PBEsol run on tetragonal CsNaSb (I4/mmm), arsenic-on-antimony substitution, on 1 of 10 sublattice sites finished: energy of substitution = 0.17 eV
MS0 run on δ-AuSn, ruthenium-on-gold substitution, on 1 of 16 sublattice sites (remark: doubtful: it includes the strain energy of another functional's geometry) finished: energy of substitution = 0.52 eV
HSE06+D3(BJ) run on trigonal Sb₂Se (P-3m1), germanium-on-antimony substitution (site 3 of 3), on 1 of 24 sublattice sites (remark: doubtful: it includes the strain energy of another functional's geometry) finished: energy of substitution = 0.36 eV
HSE06 run on trirutile ZnTa₂O₆, molybdenum-on-zinc substitution, on 1 of 4 sublattice sites finished: energy of substitution = 1.35 eV
WC run on rhombohedral Ca₃Cu₄ (R-3), iron-on-copper substitution (site 1 of 3), on 1 of 16 sublattice sites (remark: doubtful: it includes the strain energy of another functional's geometry) finished: energy of substitution = 1.44 eV
r²SCAN+D3(BJ)-ATM run on trigonal S (P3₂), substitutional beryllium impurity (site 1 of 2), on 1 of 27 sublattice sites finished: energy of substitution = -0.14 eV
r²SCAN+rVV10+SOC run on α′-Ag3In (Pm-3m), Li substituting for In, 1 in 8 (remark: doubtful) finished: energy of substitution = -0.44 eV
r2SCAN run on double perovskite Ca₃TeO₆, arsenic-on-oxygen substitution (site 2 of 3), on 1 of 24 sublattice sites finished: energy of substitution = 7.09 eV
r²SCAN+rVV10 run on HfIrAl2 (Cmcm), Ru substituting for Ir, 1 in 8 (remark: doubtful: it includes the strain energy of another functional's geometry) finished: energy of substitution = 1.20 eV
HSE06 run on Sc4InN3 (P63/mmc), Zr substituting for Sc (3-fold site), 1 in 24 (remark: doubtful: it includes the strain energy of another functional's geometry) finished: energy of substitution = 0.50 eV
PBEsol run on trigonal ordered Si₀.₅Ge₀.₂₅Sn₀.₂₅ (P3m1), bismuth-on-tin substitution (next to 3 Ge and 1 Si), on 1 of 12 sublattice sites (remark: doubtful) finished: energy of substitution = 0.85 eV
r2SCAN run on trigonal WTiSi₃C₅ (P3m1), nitrogen-on-carbon substitution (next to 1 Si and 3 Ti), on 1 of 20 sublattice sites (remark: doubtful: the cells may differ in a second way, such as a distortion that only some of them made, so their differences needn't come from the stated change) finished: energy of substitution = -2.57 eV
optPBE-vdW run on tetragonal ordered Hf₀.₈Ti₀.₂C (I4/m), scandium-on-titanium substitution, on 1 of 4 sublattice sites (remark: doubtful: it includes the strain energy of another functional's geometry) finished: energy of substitution = 0.44 eV
PBEsol run on tetragonal V₂CoGa (P4/mmm), ruthenium-on-cobalt substitution, on 1 of 8 sublattice sites finished: energy of substitution = -0.03 eV
r²SCAN+D3(BJ)-ATM run on rhombohedral Sc₄RuZnGa₂ (R-3m), iridium-on-ruthenium substitution, on 1 of 4 sublattice sites finished: energy of substitution = -0.82 eV
r2SCAN run on tetragonal Ti₂Pt₂NiCuAl₂ (P-4m2), gallium-on-nickel substitution, on 1 of 4 sublattice sites finished: energy of substitution = 0.61 eV
r2SCAN run on β-ZnMoO₄, silicon-on-molybdenum substitution, on 1 of 4 sublattice sites (remark: doubtful: two programs disagree under PBEsol) finished: energy of substitution = 2.48 eV
mBEEF run on Ga2AlBP4 (P3m1), Se substituting for P (next to 1 Al and 3 Ga), 1 in 16 (remark: doubtful: it includes the strain energy of another functional's geometry) finished: energy of substitution = 1.00 eV
HSE06 run on PtPd2Te4Se2 (Cm), S substituting for Se (next to 3 Pd), 1 in 6 (remark: doubtful: it includes the strain energy of another functional's geometry) finished: energy of substitution = 0.29 eV
HSE06 run on D022 TiAl₃ (I4/mmm), indium-on-titanium substitution, on 1 of 16 sublattice sites finished: energy of substitution = 3.08 eV
SevenNet-0 (machine-learned potential) run on D03 Fe₃Ga, mercury-on-gallium substitution, on 1 of 8 sublattice sites finished: energy of substitution = 2.21 eV
optB88-vdW run on tetragonal Sr₂Ni₄SnAs₃ (P-4m2), bismuth-on-tin substitution, on 1 of 4 sublattice sites (remark: doubtful: it includes the strain energy of another functional's geometry) finished: energy of substitution = 0.57 eV
LDA run on trigonal Mg₃Cd₃Se₂Te₄ (P3m1), sodium-on-magnesium substitution (site 2 of 3), on 1 of 9 sublattice sites (remark: doubtful: it includes the strain energy of another functional's geometry) finished: energy of substitution = 1.48 eV
SevenNet-0 (machine-learned potential) run on trigonal CdGeTeO₆ (P312), fluorine-on-oxygen substitution, on 1 of 18 sublattice sites finished: energy of substitution = -0.65 eV